First-principles data

According to HSE06, Ti_Zr (site 3 of 3) in Zr5Ru (#123) (substituted fraction x = 1/20) has a substitutional energy of 0.24 eV.

According to PBEsol+D3, a sheet of α-MgCl2 (R-3m) (2 layers) has an electron affinity of 2.27 eV.

According to r2SCAN, the (110) CaLaZn surface (#107) (t_film = 5.1 Å) has an electronic density of states near the Fermi level (within about 0.2 eV) of 1.256 states/eV per atom.

At the AM05 level, Zr3C2 (#166) shows an electronic density of states near the Fermi level (within about 0.4 eV) of 0.541 states/eV per atom.

At the r2SCAN+D3(BJ) level, LiAlTe2 (#122) (remark: doubtful: it includes the strain energy of another functional's geometry) shows a formation energy of -0.83 eV atom⁻¹.

According to r2SCAN+D3(BJ)-ATM, TaW2Mo (P4mm) has an electronic density of states near the Fermi level (within about 0.2 eV) of 0.386 states/eV per atom and a mean Fermi velocity ⟨vF⟩ of 7.719 10⁵ m/s.

At the PBEsol+DMFT level, Ti2Ru6B (#225) shows a max. long-lived d moment (PM state) of 0.126 μ_B, a highest instantaneous on-site magnetic moment of the d electrons of 1.566 μ_B and a m*/m_band of 1.178.

According to r2SCAN, the (110) RuIr4 surface (#87) (t_film = 17.1 Å) has an electronic density of states near the Fermi level (within about 0.2 eV) of 0.995 states/eV per atom.

According to PBEsol, NaLiMgZrSe4 (P2/m) has a speed of sound (longitudinal, polycrystalline) of 4.237 km/s, a transverse sound velocity vt of the polycrystalline aggregate of 2.444 km/s and a Debye temperature from elastic constants of 291.0 K.

At the HSE12s level, Ta (#223) (remark: doubtful: the average over energy may be far from the value at the Fermi level itself, and can even change the other way) shows an electronic density of states near the Fermi level (within about 0.4 eV) of 0.664 states/eV per atom.

According to PBEsol, La3Cu (#44) has an a-axis length of 3.598 Å, a b-axis length of 10.88 Å and a c of 5.755 Å.

According to r2SCAN+D4, the (010) Ag3BrI2 surface (#44) (t_film = 13.5 Å) has an E_vac − E_VBM of 6.20 eV.

At the PBEsol level, N_O (site 3 of 4) in SrLaTi2O6 (#31) (substituted fraction x = 1/24) shows an electronic density of states near the Fermi level (within about 0.4 eV) of 0.248 states/eV per atom.

According to MACE-MPA-0 (machine-learned potential), CrNi4 (#87) has a Voigt–Reuss–Hill shear modulus of 99.93 GPa, an E_VRH of 257.8 GPa, a c11 of 312.3 GPa, a c12 of 134.4 GPa, a c13 of 165.6 GPa and a c33 of 285.4 GPa.

At the HSE06 level, neutral V_As in KAs4O6Br (#191) (36 atoms per supercell) shows a calculated largest gap near EF of 3.169 eV and a maximum spin magnetic moment on a single atom of 0.292 μ_B.

At the PBEsol level, the (10-10) Ti2Co3Ge surface (#194) (t_film = 12.5 Å) shows a calculated Eg of 0.00 eV.